Task: estimate the PET-OMat-S (machine-learned potential) result for CoIr2Si6 [Immm].
Answer: min. optical phonon freq. at Γ (imag. as negative) 90.56 1/cm

Q: What does DFT-PBEsol give for ZrSiC2 [R3m]?
A: The min. optical phonon freq. at Γ (imag. as negative) is 128.7 1/cm.